We ran PBEsol on β-Zn2V2O7 in C2/m (-1.5% biaxial strain in the (001) plane) (remark: doubtful: it relaxed to a cell whose proportions differ from the given one's by over 8%) and found that its mean electron mass is 1.32 electron masses.